Computed values

r2SCAN+rVV10//rev-vdW-DF2 predicts that CH3Cl(ads) → CH3(ads) + Cl(ads) on ε-TaN(10-11) (N termination) (remark: not checked against measurements) has a reaction energy for separately adsorbed reactants and products of -2.76 eV.